Calculated properties

Formula & Space group & Functional & Dimensionless e-ph coupling constant \\
\hline
TaSeBr & C2/m & linear response in PBEsol & 0.76 \\